Calculated properties

| Crystal | Symmetry | Case | Functional | Remark | Result |
|---|---|---|---|---|---|
| AgCd₂GaTe₄ | I4̄2m | electron carriers | r2SCAN+SOC | - | absolute Seebeck coefficient S(T = 300 K) at doping level N = 1e+18 cm⁻³ -189 μV/K; absolute Seebeck coefficient S(T = 300 K) at doping level N = 1e+19 cm⁻³ -62 μV/K |
| La2AuAs2O | C2/m | holes | r2SCAN+SOC | The undoped crystal's own electrons and holes change the coefficient by 10 μV/K or more up to 10¹⁹ per cm³ at 300 K, up to 10²⁰ at 600 K and up to 10²⁰ at 900 K, and the second set's often at heavier doping and lower temperature too. Those values, of which some even have their sign reversed, hang on the gap, and on giving electrons and holes the same relaxation time. r2SCAN usually makes a gap too narrow. HSE06 gives these bands a gap of 0.27 eV | absolute Seebeck coefficient S(T = 300 K) at doping level N = 1e+18 cm⁻³ 21 μV/K; absolute Seebeck coefficient S(T = 300 K) at doping level N = 1e+19 cm⁻³ 220 μV/K; absolute Seebeck coefficient S(T = 300 K) at doping level N = 1e+20 cm⁻³ 87 μV/K |
| SiAsS3 | C2/m | electrons | r2SCAN+SOC | - | absolute Seebeck coefficient S(T = 300 K) at doping level N = 1e+18 cm⁻³ -563 μV/K; absolute Seebeck coefficient S(T = 300 K) at doping level N = 1e+19 cm⁻³ -368 μV/K; absolute Seebeck coefficient S(T = 300 K) at doping level N = 1e+20 cm⁻³ -191 μV/K; absolute Seebeck coefficient S(T = 300 K) at doping level N = 1e+21 cm⁻³ -64 μV/K |
| CdZnSi₂As₄ | I4̄ | electron carriers | r2SCAN+SOC | - | absolute Seebeck coefficient S(T = 300 K) at doping level N = 1e+18 cm⁻³ -223 μV/K; absolute Seebeck coefficient S(T = 300 K) at doping level N = 1e+19 cm⁻³ -120 μV/K; absolute Seebeck coefficient S(T = 300 K) at doping level N = 1e+20 cm⁻³ -77 μV/K; absolute Seebeck coefficient S(T = 300 K) at doping level N = 1e+21 cm⁻³ -44 μV/K |
| TlSe-type thallium indium ditelluride | - | hole-type charge carriers | HSE06+SOC | - | absolute Seebeck coefficient S(T = 300 K) at doping level N = 1e+18 cm⁻³ 398 μV/K; absolute Seebeck coefficient S(T = 300 K) at doping level N = 1e+19 cm⁻³ 207 μV/K; absolute Seebeck coefficient S(T = 300 K) at doping level N = 1e+20 cm⁻³ 63 μV/K |
| Cd₄SeS₃ | R3m | electron carriers | HSE06+SOC | - | absolute Seebeck coefficient S(T = 300 K) at doping level N = 1e+18 cm⁻³ -258 μV/K; absolute Seebeck coefficient S(T = 300 K) at doping level N = 1e+19 cm⁻³ -97 μV/K; absolute Seebeck coefficient S(T = 300 K) at doping level N = 1e+20 cm⁻³ -25 μV/K |
| ZnSc₂S₄ | Fd3̄m | hole-type charge carriers | r2SCAN+SOC | The undoped crystal's own electrons and holes change the coefficient by 10 μV/K or more up to 10¹⁸ per cm³ at 900 K, and the second set's often at heavier doping and lower temperature too. Those values hang on the gap, and on giving electrons and holes the same relaxation time. r2SCAN usually makes a gap too narrow. HSE06 gives these bands a gap of 1.53 eV | absolute Seebeck coefficient S(T = 300 K) at doping level N = 1e+18 cm⁻³ 534 μV/K; absolute Seebeck coefficient S(T = 300 K) at doping level N = 1e+19 cm⁻³ 339 μV/K; absolute Seebeck coefficient S(T = 300 K) at doping level N = 1e+20 cm⁻³ 166 μV/K; absolute Seebeck coefficient S(T = 300 K) at doping level N = 1e+21 cm⁻³ 56 μV/K |
| SrInAsO | P6₃mc | hole-type charge carriers | r2SCAN+SOC | - | absolute Seebeck coefficient S(T = 300 K) at doping level N = 1e+18 cm⁻³ 401 μV/K; absolute Seebeck coefficient S(T = 300 K) at doping level N = 1e+19 cm⁻³ 215 μV/K; absolute Seebeck coefficient S(T = 300 K) at doping level N = 1e+20 cm⁻³ 90 μV/K; absolute Seebeck coefficient S(T = 300 K) at doping level N = 1e+21 cm⁻³ 42 μV/K |